First-principles data

With HSE06+rVV10 on r2SCAN+rVV10 geometries, we obtain for Pb adatom on a free-standing 1H-WS<sub>2</sub> monolayer containing a single top-layer S vacancy (at the site where it settles coming from above, 80 atoms per repeat unit of the sheet) an ε<sub>HOMO</sub> relative to E<sub>vac</sub> on the atom's side of -5.47 eV and an E<sub>LUMO</sub> vs. vacuum level on the side with the atom of -4.46 eV.

With DFT (PBEsol), we obtain for monoclinic (P21/c) HfO2 with Al on 6.25% of the cation sites and Nb on 6.25% of the cation sites (stress-free, one quasi-random Hf28Al2Nb2O64 cell) (remark: not checked against measurements) a shortest axis of the pseudocubic unit cell of 5.069 angstrom, a middle pseudocubic lattice parameter of 5.126 angstrom and a longest pseudocubic lattice parameter of 5.270 angstrom.

With transition-state theory on rev-vdW-DF2//r2SCAN+rVV10, we obtain for the etch step (*O)3TiF + HF(g) → (*O)2TiF2···*OH (HF adding across the Ti-O back bond; Ti in place of the reacting Si atom) on low-cristobalite SiO<sub>2</sub>(101) carrying 4.9 single silanol (≡Si–OH) sites per nm² (A<sub>cell</sub> = 1.63 nm²) (remark: r2SCAN+rVV10 missed its lab check on barriers) a log10 reaction rate (s⁻¹ per free site, from gas, 1 Torr, 25 °C) of 4.4, a log10 reaction rate (s⁻¹ per free site, from gas, 1 Torr, 250 °C) of 3.6, a log10 reaction rate (s⁻¹ per free site, from gas, 1 Torr, 600 °C) of 3.2, a base-10 logarithm of the first-order rate constant in s⁻¹ for reaction of the adsorbed reactant at 25 °C of 9.1, a base-10 logarithm of the first-order rate constant in s⁻¹ for reaction of the adsorbed reactant at 250 °C of 10.7 and a base-10 logarithm of the first-order rate constant in s⁻¹ for reaction of the adsorbed reactant at 600 °C of 11.6.

With r2SCAN+rVV10, we obtain for Cl<sub>2</sub> adsorbed on the clean Cu<sub>2</sub>O(111) surface (coverage 0.81 per nm², reacted: split into 2 × Cl (on Cu), 1 Cl-Cl bond opened) (remark: not checked against measurements; the gap nearly closes, so it's sensitive to the cell and method; distant slab atoms move, so it may depend on the cell's size; the surface is metastable, as it has a lower form) a reactive adsorption energy from the gas (negative if exothermic) of -4.51 eV.

With hybrid DFT (HSE06), we obtain for an O atom (bonded to 2 Al at 1.80 to 1.88 Å and 1 Zn at 1.90 Å; 2.8 Å from the defect's centre; 0.1 Å into the amorphous InGaZn4O7 from the interface) at C on O's site with added H (charge +4; spin moment 1 μB; 1.6 Å into the amorphous InGaZn4O7 from the interface) in a stack of amorphous Al2O3 on amorphous InGaZn4O7 (remark: one small model of the interface; includes a wider rearrangement of the stack; a lower structure may be missing) a ground-state intrinsic atomic orbital charge q<sub>IAO</sub> of O of -1.01 e.

With CCSD(T)//ωB97X-D3(BJ), we obtain for the gas-phase dissociative electron attachment e⁻ + AlCpMe2 → AlMe2⁻ + Cp (remark: not checked against measurements) a thermochemical threshold at 0 K of 2.44 eV.

With r2SCAN-D4//ωB97X-D3(BJ), we obtain for the gas-phase dissociation SbH2(tBu) → SbH2 + tBu (remark: not checked against measurements) a 0 K bond dissociation energy of 1.77 eV.

Calculations on the surface reaction SiH<sub>2</sub>Cl* → SiH<sub>2</sub>* + Cl* on the Si-terminated MnP-type RhSi(011) surface (axes b < a < c) with harmonic transition-state theory on rev-vdW-DF2 (remark: this method missed its lab check on barriers) yield a log10 k<sub>fwd</sub> (s⁻¹) at 200 °C of 11.8, a log10 k<sub>fwd</sub> (s⁻¹) at 300 °C of 12.0, a log10 k<sub>fwd</sub> (s⁻¹) at 400 °C of 12.1 and a log10 of the reverse reaction rate per site in s⁻¹ at unit coverages and 300 °C of 10.1.

Calculations on the reactant complex of the gas-phase insertion RhCl3 + SiCl2 → Rh(SiCl3)Cl2 (singlet) with PW6B95-D3(BJ)//ωB97X-D3(BJ) (remark: not checked against measurements; a ground state's spin is unsure) yield an enthalpy relative to the separated reactants at 298 K of -137.1 kJ/mol.

With ωB97M-V//ωB97X-D3(BJ), we obtain for the reaction BH<sub>2</sub>I(g) → BH<sub>2</sub>(g) + I(g) (remark: not checked against measurements) a 0 K bond dissociation energy of 3.67 eV.

With PW6B95-D3(BJ)//ωB97X-D3(BJ), we obtain for the gas-phase reaction NH3 + Si(OCH3)(OSiH3)3 → Si(OH)(OSiH3)3 + CH3NH2 (second reactant: a molecular model of a methoxy group; surface modeled: silica) (remark: not checked against measurements) a 298 K activation enthalpy for the singlet channel measured from the separated-reactant asymptote of 282.7 kJ/mol.

With B2GP-PLYP-D3(BJ)//ωB97X-D3(BJ), we obtain for the gas-phase dissociation GaH2Me → GaH2 + CH3 (remark: not checked against measurements) a 0 K bond dissociation energy of 3.18 eV.

With LAK on r2SCAN geometries, we obtain for an O atom (bonded to 2 In and 1 Zn at 1.95 to 2.12 Å) in a-InGaZnO (In:Ga:Zn = 4:2:3) (quenched structure 3, no defects) (remark: such values missed their lab check; a learned potential made the glass) a ¹⁷O quadrupolar coupling constant C_Q of 5.66 MHz.

With LC-ωPBE-D3(BJ)/SMD//B3LYP-D4, we obtain for the wet-etch step in which aqueous H<sub>2</sub>PO<sub>4</sub>⁻ breaks the Si-O bond of the SiO<sub>2</sub> cluster model SiF<sub>3</sub>-OSi(OH)<sub>3</sub> (with 3 extra explicit water molecules and 1 M etchant, via an associative route) (remark: this method missed its lab check) a Gibbs free energy of the reactant complex relative to the separated reactants at 25 °C of -6.7 kJ/mol, a Gibbs energy change from the separated reactants to the first intermediate (adduct) at 25 °C of -31.7 kJ/mol, a Gibbs energy of the Si–O bond-forming transition state (TS2) at 25 °C measured from the reactants at infinite separation of -6.5 kJ/mol, a G(INT2, adduct) − G(separated reactants) at 25 °C of -20.4 kJ/mol, a ΔG(INT3, adduct) vs. separated reactants at 25 °C of -14.1 kJ/mol and a G(TS4) − G(separated reactants) for H transfer at 25 °C of -3.0 kJ/mol.

With r2SCAN+rVV10, we obtain for an MFM capacitor at V = 0 (film: Pca21 ZrO<sub>2</sub> (001), both electrodes: Cu (111)) (8 cation planes thick, fcc Cu strained to fit the film, abrupt single-domain model, polarization counted from cubic fluorite, at the interface that the polarization points toward) (remark: not checked against measurements; the film reconstructed here) an areal number density of film O to electrode Cu contacts of 5.0 per nm², a length of the shortest contact between oxygen in the film and copper in the electrode of 2.13 angstrom, an average O(film)–Cu(electrode) bond length of 2.20 angstrom, an areal number density of film Zr to electrode Cu contacts of 32.5 per nm², a length of the shortest contact between zirconium in the film and copper in the electrode of 2.73 angstrom and an average Zr(film)–Cu(electrode) bond length of 3.17 angstrom.

Calculations on the aqueous reaction of NH<sub>3</sub> with Si(NH<sub>2</sub>)<sub>2</sub>F–NHSiH<sub>3</sub> (a molecular model of silicon nitride) to cleave the Si–N linkage (with 3 extra explicit water molecules and 1 M etchant, via an associative route) with LC-ωPBE-D3(BJ)/SMD//B3LYP-D4 (remark: this method missed its lab check; probably overstates the barrier, as another protonated group would leave first; ωB97M-V's Si-N barriers are far below those from measured etch rates) yield a maximum Gibbs energy rise from the reactants or any minimum to a later transition state at 25 °C of 91.3 kJ/mol and a common logarithm of the transition-state theory (TST) rate per bond per second in 1 molar etchant at 25 °C of -3.2.